{"formula": "amorphous InGaZnO4", "case": "O atom (bonded to 1 In, 1 Ga and 1 Zn; 3.18 Å from the defect) at interstitial H (charge -1; as H on metal; nearest metals Zn at 1.6 Å, In at 1.9 Å, Zn at 2.6 Å, Ga at 3.0 Å and In at 3.3 Å)", "xc": "DFT-r2SCAN", "remark": "not checked against measurements; a learned potential made the glass; usually not the lowest form at this charge; without the cell's charged background, about 0.2 eV higher per unit of positive charge; with the core hole its sign may differ", "initial-state O 1s core-level binding energy shift relative to the O average in the defect-free film [eV]": -0.87, "ΔE_B(O 1s, initial state) with respect to the same site in the defect-free cell [eV]": 0.15}